Within r²SCAN+rVV10, C10H17N5O5 (space group P21) is found to have an E_hull of 135 meV atom⁻¹, an atomization energy per atom of 4.62 eV per atom and a density of 1.51 g/cm3.